Calculated properties

Task: estimate the DFT (PBEsol) result for a neutral vacant O site (VO) in a sheet of ScOBr (24-atom simulation cell).
Answer: z_max − z_min of the atomic positions 5.806 Å, mean radial displacement of the defect's first coordination shell (positive outward) 0.038 Å and largest displacement of a host atom 0.060 Å

Task: estimate the DFT (PBEsol) result for a (101) film of Ra2TeH2 (thickness ≈ 8 Å, indices referred to the ordered cell, I substituted for the outermost H).
Answer: z_max − z_min of the atomic positions 8.971 Å and separation between a replacement atom and the closest atom in the rest of the thin film 3.484 Å

Task: estimate the hybrid DFT (HSE06) result for S substituting for Se (3-fold site) in a sheet of Bi2Se2Te (25% S).
Answer: z_max − z_min of the atomic positions 7.111 Å, avg. dopant–NN distance (3 neighbors) 2.741 Å and per-atom area change ΔA/A0 -0.956 %

Task: estimate the DFT (r2SCAN) result for a neutral vacant vanadium site (Va_V) in a sheet of MgV2O2F8 (26-atom simulation cell).
Answer: z_max − z_min of the atomic positions 6.242 Å and largest displacement of a host atom 1.589 Å

Q: What does hybrid DFT (HSE06) give for a neutral vacant S site (VS) (site 2 of 4) in a sheet of SnPt3S8 (36-atom simulation cell)?
A: The z_max − z_min of the atomic positions is 2.793 Å, the mean radial displacement of the defect's first coordination shell (positive outward) is -0.015 Å and the largest displacement of a host atom is 0.097 Å.

Task: estimate the HSE06+D3 result for a sheet of SrH2S2 (P-3m1) (thickness of 4 layers).
Answer: z_max − z_min of the atomic positions 23.33 Å and average interlayer distance d 5.978 Å

Task: estimate the DFT (r2SCAN) result for a neutral Bi-on-S antisite (BiS) (site 2 of 3) in a sheet of Bi5SbS3Te6 (30-atom simulation cell).
Answer: z_max − z_min of the atomic positions 7.899 Å, mean radial displacement of the defect's first coordination shell (positive outward) -0.023 Å and largest displacement of a host atom 0.301 Å

Task: estimate the DFT (PBEsol) result for a neutral vacant Nb site (VNb) in a sheet of MnNb2S6 (27-atom simulation cell) (remark: not the ground state).
Answer: z_max − z_min of the atomic positions 3.616 Å, mean radial displacement of the defect's first coordination shell (positive outward) -0.071 Å and largest displacement of a host atom 1.454 Å

Task: estimate the DFT (r2SCAN) result for a substitutional Cl impurity at the S site (ClS) (next to 2 Hf and 1 Zr) in a sheet of HfZrTiS6 (5.56% Cl doping).
Answer: z_max − z_min of the atomic positions 2.928 Å, avg. dopant–NN distance (3 neighbors) 2.719 Å and per-atom area change ΔA/A0 0.321 %

Task: estimate the DFT (PBEsol) result for a (100) film of CeCoGeH (around 10 angstroms thick, outermost cerium swapped out for lanthanum).
Answer: z_max − z_min of the atomic positions 8.191 Å and separation between a replacement atom and the closest atom in the rest of the thin film 2.358 Å

Task: estimate the DFT (r2SCAN) result for Sb substituting for Se (site 5 of 6) in a sheet of Pt2SSe3 (5.56% Sb).
Answer: z_max − z_min of the atomic positions 2.964 Å, avg. dopant–NN distance (3 neighbors) 2.641 Å and per-atom area change ΔA/A0 0.403 %

Task: estimate the HSE06+D3 result for a sheet of LaH2I (P-3m1) (1 ML).
Answer: z_max − z_min of the atomic positions 7.875 Å and a-axis lattice constant 4.089 Å

Task: estimate the hybrid DFT (HSE06) result for a neutral Pb-on-Ca antisite (PbCa) in a sheet of Ca2PbBr6 (27-atom simulation cell).
Answer: z_max − z_min of the atomic positions 3.323 Å, mean radial displacement of the defect's first coordination shell (positive outward) 0.120 Å and largest displacement of a host atom 0.166 Å

Q: What does DFT (r2SCAN) give for a neutral vacant S site (Va_S) (site 2 of 3) in a sheet of V2Sn2S3Se5 (36-atom simulation cell)?
A: The z_max − z_min of the atomic positions is 3.432 Å, the mean radial displacement of the defect's first coordination shell (positive outward) is 0.547 Å and the largest displacement of a host atom is 0.577 Å.

Task: estimate the r2SCAN+rVV10 result for a sheet of CoC4N2H4Cl2 (Cmmm) (thickness of 3 layers).
Answer: z_max − z_min of the atomic positions 16.18 Å and average interlayer distance d 6.024 Å

Q: What does DFT (PBEsol) give for a neutral S-on-Sn antisite in a sheet of NbSn2S6 (27-atom cell)?
A: The z_max − z_min of the atomic positions is 3.127 Å, the mean radial displacement of the defect's first coordination shell (positive outward) is 0.025 Å and the largest displacement of a host atom is 0.455 Å.

Task: estimate the DFT (r2SCAN) result for Nb substituting for Ta in a sheet of TaSe2 (1 in 12) (remark: doubtful: the cells may differ in a second way, such as a distortion that only some of them made, so their differences needn't come from the stated change).
Answer: z_max − z_min of the atomic positions 3.438 Å and avg. dopant–NN distance (6 neighbors) 2.623 Å

Q: What does hybrid DFT (HSE06) give for a neutral vacant Sn site (VSn) in a sheet of Sn2HfF8 (33-atom simulation cell)?
A: The z_max − z_min of the atomic positions is 3.395 Å, the mean radial displacement of the defect's first coordination shell (positive outward) is 0.042 Å and the largest displacement of a host atom is 1.509 Å.

Q: What does DFT (r2SCAN) give for a neutral Ti vacancy in a sheet of HfTi2Te6 (36-atom cell)?
A: The z_max − z_min of the atomic positions is 3.443 Å, the mean radial displacement of the defect's first coordination shell (positive outward) is 0.062 Å and the largest displacement of a host atom is 0.089 Å.

Q: What does hybrid DFT (HSE06) give for As substituting for P in a sheet of NaAlP2Se6 (7.14% As)?
A: The z_max − z_min of the atomic positions is 3.498 Å, the avg. dopant–NN distance (4 neighbors) is 2.325 Å and the per-atom area change ΔA/A0 is 0.290 %.

Task: estimate the DFT (r2SCAN) result for a neutral vacant Sc site (VSc) in a sheet of ScTe3 (32-atom simulation cell).
Answer: z_max − z_min of the atomic positions 8.890 Å, mean radial displacement of the defect's first coordination shell (positive outward) 0.018 Å and largest displacement of a host atom 0.180 Å

Q: What does DFT (PBEsol) give for a substitutional Br impurity at the Se site (BrSe) in a sheet of NiSe2 (5.56% Br doping)?
A: The z_max − z_min of the atomic positions is 2.858 Å, the avg. dopant–NN distance (3 neighbors) is 2.583 Å and the per-atom area change ΔA/A0 is -0.058 %.

Q: What does DFT (r2SCAN) give for a neutral vacant Ag site (VAg) in a sheet of Ag2HfCl6 (36-atom simulation cell)?
A: The z_max − z_min of the atomic positions is 2.955 Å, the mean radial displacement of the defect's first coordination shell (positive outward) is 0.034 Å and the largest displacement of a host atom is 0.147 Å.

Task: estimate the DFT (r2SCAN) result for a neutral Hf-on-Ti antisite (next to 4 S and 2 Se) in a sheet of Hf3Ti2S4Se6 (30-atom cell).
Answer: z_max − z_min of the atomic positions 3.248 Å, mean radial displacement of the defect's first coordination shell (positive outward) 0.080 Å and largest displacement of a host atom 0.097 Å